DFT results

crystal	symmetry	case	method	remark	result
metallic rhodium (Rh)	No. 225	freestanding 1.76-nm-thick (111)-oriented thin film, 8 monolayers	DFT-r2SCAN	this method missed its lab check on elements' work functions; the relaxation wasn't fully converged; magnetic here, unlike the bulk, perhaps spuriously	electron work function 5.14 eV
molybdenum (111) surface with adsorbed CH$_3$C	-	in-plane cell area 1.2 nm²	rev-vdW-DF2	a forced packing, past saturation	work function Φ at 11.6 nm⁻² 3.19 eV; Bader net charge per adsorbed species (mean) at 11.6/nm² -0.78 e
copper (Cu)	No. 225	freestanding 1.24-nm-thick (111)-oriented thin film, 6 monolayers	RPBE on rescaled r²SCAN geometries	this method missed its lab check on elements' work functions	electron work function 4.58 eV
ruthenium metal (Ru)	No. 194	freestanding 0.21-nm-thick (0001)-oriented thin film, 1-atomic-layer slab	RPBE on rescaled r²SCAN geometries	this method missed its lab check on elements' work functions	electron work function 5.02 eV
iridium (Ir)	No. 225	freestanding 3.11-nm-thick (111)-oriented thin film, 14 monolayers	RPBE on rescaled r²SCAN geometries	this method missed its lab check on elements' work functions	electron work function 5.35 eV